Computed values

According to RPBE+D4, diffusion of boron in bulk rhodium (remark: the same calculation in r2SCAN missed its lab check) has an activation energy of diffusion, E_a, with any defect formation energy included of 2.39 eV.
At the r2SCAN-D4/SMD//B3LYP-D4 level, the aqueous cleavage of the Si-P bond of SiH2(OH)-PH2 (a cluster model of phosphorus-doped silicon) by acid hydrolysis with H3O⁺ (explicit solvation by 3 extra waters, 1 molar etchant, direct channel, not via an adduct) (remark: this method missed its lab check; the change with temperature is unreliable; probably too high, as the hydronium must stay beside the bond) shows a decadic logarithm of the Eyring–Polanyi rate per bond in s⁻¹ at 80 °C with etchant at 1 mol dm⁻³ of 2.0 and a decadic logarithm of the Eyring–Polanyi rate per bond in s⁻¹ at 160 °C with etchant at 1 mol dm⁻³ of 2.3.
At the r2SCAN level, RuO2 (P42/mnm) (rutile-type structure, uniaxial tension along [100], other stresses relaxed) (remark: not checked against measurements; run without spin, though a magnetic state lies lower at the highest stress; approximate; only a few wavevectors were tested) shows a critical true stress σ_c (phonon instability occurs first) of 27.8 GPa and a relative elongation ΔL/L_0 at the first loss of stability of 15.4 %.
At the harmonic transition-state theory on r2SCAN+rVV10//rev-vdW-DF2 level, the reaction Cu(hfac)(vtms)* → Cu(vtms)* + hfac* on Al-terminated θ-CuAl2(001) precovered with 1.6 hfac per nm² (1.83 nm² cell, hfac: hexafluoroacetylacetonate, vtms: vinyltrimethylsilane, SiC5H12) (remark: the same calculation in rev-vdW-DF2 missed its lab check on clean surfaces' barriers; the layer rearranges into a higher form than its reference, and a lower one may exist; may be too fast, as any rise to the separated fragments isn't counted) shows a decadic logarithm of the reactive sticking coefficient at 300 °C in the absence of blocking by the layer of 0.0.
At the DD-r2SCAN level, B on C's site next to S on C's site in 4H-SiC (P63mc) (in its lowest form at each charge) (remark: not checked against measurements) shows a V_rel (q = 0) of 15.0 Å3, a slope of the defect formation energy versus biaxial strain in the (001) plane (tensile positive) for charge state 0 of -414 meV/%, a rate of change of the formation energy with uniaxial-stress tensile strain along [100], q = 0, lowest value over orientations of -169 meV/% and a dE_f/dε for uniaxial stress ∥ [100] (ε > 0 in tension, q = 0, max. over orientations) of -157 meV/%.
According to r2SCAN, an additional Ti atom in carbon-doped oxide (SiCOH) with one methyl per Si atom (total cell charge +1, mean over cells of the lowest-energy site) (remark: the glass is a bond-switching model) has an electrons lost by Ti according to Bader charge analysis of 1.78 e and a total magnetization of 1 μB.
According to HSE06-D3(BJ)//r2SCAN+rVV10, the reaction Al-N-H* + TaCl5 → Al-N-TaCl4* + HCl (next cycle's ligand exchange; following N-H* + AlMe3 → N-AlMe2* + CH4 and then N-AlMe2* + NH3 → N-AlMe(NH2)* + CH4 and then N-AlMe(NH2)* + NH3 → N-Al(NH2)2* + CH4; the grafted Al is bonded to one N and two NH2 of the surface) on (0001)-oriented beta-Si3N4 with surface concentrations of 6.0 NH2/nm2 and 6.0 NH/nm2 (simulation cell of area 1.50 nm²) (remark: r2SCAN+rVV10 missed its lab check on barriers; a higher saddle may lie on the way) has a transition state energy E_TS referenced to the non-interacting reactants of -1.79 eV and a reverse activation energy from an intermediate of 0.25 eV.
At the dielectric-dependent r2SCAN hybrid on r2SCAN geometries level, In-core undissociated 60° dislocation with Si on the P site, in InP (F-43m) (Burgers vector 1/2⟨110⟩, line along ⟨110⟩, glide plane (111), core structure: glide set, with a 5/7 ring and a single period, one defect per 16.7 Å of line) (remark: the same calculation in r2SCAN missed its lab check in Si; includes the potential of a charged line, which depends on the cell) shows a dislocation binding energy of the defect with charge -1, positive if attractive of 0.72 eV.
At the HSE06+D3(BJ) level, a Se vacancy with added NH near the interface of amorphous HfO2 on monolayer WSe2 (1L-WSe2 side of interface 1, defect-interface separation 1.6 Å) (remark: one site in one model) shows a total spin moment in charge state 0 of 0.00 μB.
At the ωB97M-V//ωB97X-D3(BJ) level, the homogeneous gas reaction Nb(CH3)3Cl2 + SiCl2 → Nb(SiCl2CH3)(CH3)2Cl2 (bond insertion) (remark: this method missed its lab check on activation energies; a lower saddle may exist) shows an activation enthalpy at 298 K relative to the separated reactants on the singlet surface of 9.9 kJ mol⁻¹.
According to r2SCAN with semicore states, an O atom (bonded to 4 In at 2.09 to 2.29 Å) in amorphous In-Ga-O with In:Ga = 2:1 (quenched, defect-free, sample ID 7) (remark: such values missed their lab check; a learned potential made the glass) has a NQCC C_Q for ¹⁷O of 2.81 MHz.
According to rev-vdW-DF2, HCOOH* dissociation to HCO* + OH* on Mo(110) with 2.3 acac/nm² preadsorbed (1.75 nm² cell, acac: acetylacetonate) (remark: the layer has a lower arrangement that the search missed) has a C–O distance in the transition state, breaking bond of 1.78 angstrom, a magnitude of the TS imaginary frequency with the slab atoms held fixed of 364 cm⁻¹, a Bader charge on the adsorbate in the transition state (net) of -1.08 e and a zero-point vibrational energy correction to the forward reaction barrier of -0.07 eV.
At the r2SCAN+rVV10 level, the band of the torsion of OH bonded to Si (mixed with the rock of CH2 bonded to C and N; the higher in wavenumber of 2 such; one mode per cell) at the reacting site after the step O-H* + SiMe3(NC4H8) → O-SiMe2(NC4H8)* + CH4 on a-SiO2 surface at a coverage of 4.1 OH/nm² (simulation cell of 1.5 nm²) (remark: one small patch, and a learned potential made the glass; the product may have lower forms) shows a contribution of the assigned motion to the band of 46 %.
At the PW6B95-D3(BJ)//ωB97X-D3(BJ) level, the bimolecular gas-phase abstraction step GeH3 + SiCl(CH3)3 → GeH3Cl + Si(CH3)3 shows a ΔH_rxn at 298 K of 81.0 kJ mol⁻¹.
According to r2SCAN, an In atom (bonded to 5 O; 2.51 Å from the defect) at interstitial H (charge -1; as a hydroxyl; nearest metals In at 2.5 Å, In at 2.6 Å, In at 2.6 Å, In at 2.8 Å and In at 2.9 Å) in amorphous In-Zn-O with In:Zn = 5:1 (remark: such values missed their lab check, which had only other elements; a learned potential made the glass; it may ionize in a larger cell; metals trap two of the electrons, and in HSE06 such forms are almost never as stable as charge +1) has a ¹¹⁵In nuclear quadrupole coupling constant (C_Q) of -257 MHz and a η (EFG) of 0.52.
According to DD-PBE0, interstitial F in amorphous Ga2O3 (remark: a learned potential made the glass; not checked against measurements; a lower hop is often missed; one hop doesn't show how mobile it is) has a site-to-site standard deviation of the lowest single-hop migration barrier of F in charge state -1 of 0.46 eV.
At the PBEsol ΔSCF on r2SCAN+rVV10 geometries level, a surface Zr atom (bonded to 6 O, and to C of the adsorbate; 0.8 Å below the adsorbate-free surface's top heavy atom) beside intact adsorbed AlEt3 on clean (-111)-oriented monoclinic ZrO2 surface (areal coverage of 0.75 per square nanometer) (remark: its lab check passed, but had no case like this; its calibration, in a metal, may not carry over; less sure for a transition metal in a compound) shows an E_B(Zr 3d5/2) (adsorbate-free surface E_vac = 0, calibrated to one experimental line) of 186.39 eV.
At the r2SCAN with semicore states level, an In atom (bonded to 6 O at 2.04 to 2.37 Å) in amorphous In-Zn-O with In:Zn = 2:1 (quenched, defect-free, sample ID 8) (remark: such values missed their lab check, which had only other elements; a learned potential made the glass) shows a ¹¹⁵In nuclear quadrupole coupling constant (C_Q) of -305 MHz.
According to RPBE//r2SCAN+rVV10, the etch step *HfCl + HCl(g) → *HfCl-Cl + H (on 1 O), where Cl is shared with Hf (HCl splitting its H-Cl bond; once the site has reacted with 1 HCl) on HfO2(-111) (monoclinic phase, bare surface) (cell area 1.31 nm²) (remark: not checked against measurements; other bonds change too; the product isn't quite the equation's) has a reaction energy from the separated reactants to the product of -0.25 eV.
At the BEEF-vdW on rescaled rev-vdW-DF2 geometries level, Pd-substituted Nb(110) (one host atom replaced in the top layer) (remark: the same calculation in rev-vdW-DF2 missed its lab check on pure metals) shows a Pd-for-Nb substitution energy vs. solid palladium and niobium of -1.06 eV and a segregation energy E_seg with respect to the same type of site at a depth of 4.6 Å (negative if this site is favoured) of -0.32 eV.
At the r2SCAN+rVV10 on rescaled rev-vdW-DF2 geometries level, Pd_Si in CsCl-type RuSi(110) (Ru/Si termination, site depth 2.1 Å) (remark: the same calculation in rev-vdW-DF2 missed its lab check on pure metals) shows a Pd-for-Si substitution energy vs. solid palladium and silicon of 2.38 eV and a segregation energy E_seg with respect to the same type of site at a depth of 4.2 Å (negative if this site is favoured) of -0.11 eV.
At the r2SCAN+rVV10 level, the reaction PH3(g) + Cl* → PH2* + HCl(g) (exchange with a surface group; the two bonds swap partners) at a surface Si atom on Cl-covered Si(111) (1.15 nm² cell) shows an outward dipole moment change Δμ per cell after the reaction step, relative to the surface before it, excluding any gas-phase product of 0.09 e Å.
According to rev-vdW-DF2, the reaction Ru(chd)(CO)* → Ru(chd)* + CO* on Ru(10-11) (chd: 1,3-cyclohexadiene) (remark: this method missed its lab check; an adsorbate's ring lies on the surface, and has nearly left its metal; the barrier may be far too high, as the path may not begin at the reactant's lowest pose) has an E_a from the adsorbed reactant of 0.57 eV.
At the HSE06 + transition-state theory with r2SCAN prefactors level, H_i in a-In-Al-O (In:Al = 2:1) (site-averaged) (remark: a learned potential made the glass; not checked against measurements; only 6 of 12 sites gave a value; in r2SCAN it would probably ionise first at most sites; a larger cell would probably lower r2SCAN's barrier at some sites) shows a lg(k/s⁻¹) at 100 °C of the lowest-barrier reaction turning metal-bound H into hydroxyl, q = -1 of -0.5, a lg(k/s⁻¹) at 250 °C of the lowest-barrier reaction turning metal-bound H into hydroxyl, q = -1 of 3.4 and a lg(k/s⁻¹) at 400 °C of the lowest-barrier reaction turning metal-bound H into hydroxyl, q = -1 of 5.6.
According to r2SCAN-D4//ωB97X-D3(BJ), the gas-phase ligand exchange Rh(MeCp)(chd) + Al(CH3)3 → Rh(CH3)(chd) + Al(MeCp)(CH3)2 (chd: 1,3-cyclohexadiene) (remark: not checked against measurements) has a ΔH_TS (298 K, singlet, step 1 of 2, vs. separated reactants) of 50.2 kJ mol⁻¹.
At the r2SCAN with half a core hole level, an O atom (of a hydroxyl; neighbours Zn at 2.01 Å (which has 4 O), Zn at 2.14 Å (4 O), In at 2.49 Å (6 O); H at 0.976 Å; 0.98 Å from the defect) at interstitial H (charge +1; as a hydroxyl; nearest metals Zn at 2.4 Å, Zn at 2.4 Å, Zn at 2.6 Å, Zn at 2.6 Å and In at 2.7 Å) in amorphous In-Zn-O with In:Zn = 1:5 (remark: such values missed their lab check; a learned potential made the glass) shows a shift in the O K-edge absorption threshold with respect to the same atom without the defect of 2.10 eV and a shift of the intensity-weighted mean energy of the O K-edge absorption vs. the same atom with the defect absent of 1.24 eV.
At the RPBE level, clean c-TaN(100) substrate, distorted, after BH3 adsorption (0.65 intact molecules per nm²) (remark: the thin slab distorts; the surface is metastable, as it has a lower form) shows a shortest bond from adsorbate B to surface N of 1.52 angstrom.
At the TASK on r2SCAN geometries level, bulk BP (F-43m) in which 1.56% of the phosphorus sites are occupied by carbon (impurity density 6.7×10²⁰ cm⁻³) (periodically doped with neutral impurities, r2SCAN cell parameters from before doping, excluding SOC) (remark: not checked against measurements) shows a number of free holes contributed by each dopant atom of 1.
At the PBEsol on r2SCAN geometries level, a Re substitutional on Al (ReAl) in Ru2Al3 (I4/mmm) (most favorable crystallographically distinct site, rich conditions limited only by the pure elements or spontaneous vacancies, no other intermetallics or compounds included) (remark: not checked against measurements) shows a dissolution energy of Re from bulk Re (Ru-rich) of 0.61 eV and a dissolution energy of Re from bulk Re (Al-rich) of 1.73 eV.
At the HSE06 level, a Re substitutional on Sn in rutile tin(IV) oxide (charge +2, spin 1/2, about D2h symmetry, nucleus: O with 3 Sn at 2.05 to 2.10 Å, 3.78 Å from the atom with the most spin, mean of 4 alike) shows a ¹⁷O A-tensor eigenvalue of smallest magnitude of -6.28 MHz, a principal component of A(¹⁷O) with the second-largest magnitude of -6.45 MHz, a ¹⁷O HFC principal value A_ii (greatest in magnitude) of -11.9 MHz and a core spin-polarisation contribution to A_iso(¹⁷O) of 1.33 MHz.
According to LAK with a full core hole on r2SCAN geometries, an O atom (neighbours Ga at 1.84 Å (which has 4 O), Zn at 1.98 Å (4 O), Zn at 2.09 Å (4 O), Zn at 2.16 Å (4 O)) in amorphous In-Ga-Zn oxide (In:Ga:Zn = 1:4:1) (defect-free, quenched sample 8, 1 eV broadening, energy scale calibrated to ZnO's measured peak) (remark: such values missed their lab check; a learned potential made the glass) has an oxygen K-edge XAS onset (0.25 Mb cross-section threshold) of 532.34 eV, a center of mass of the O K-edge XAS spectrum between 528 and 548 eV of 538.35 eV, an O K-edge XAS peak position (1st of 3 peaks) of 535.1 eV, an absorption peak position E_peak at the O K edge (peak 2 of 3) of 538.0 eV and an E_peak (O K-edge absorption, peak 3 of 3) of 545.4 eV.
According to r2SCAN ΔSCF on r2SCAN+rVV10 geometries, a C atom (bonded to 3 H and Si; one of 2 alike) of intact adsorbed SiMe2(NMe2)2 on clean Al(111) surface (areal coverage of 0.91 per square nanometer) (remark: not checked against measurements; the hole is probably overscreened in this small cell) has a vacuum-referenced C 1s binding-energy shift (work function of the adsorbate-free surface added) vs. gas-phase SiMe2(NMe2)2 (C bonded to 3 H and Si) of -0.45 eV and a final-state (screening) part of the C 1s shift (relative to C bonded to 3 H and Si in gaseous SiMe2(NMe2)2, after adding the adsorbate-free surface's work function) of -1.80 eV.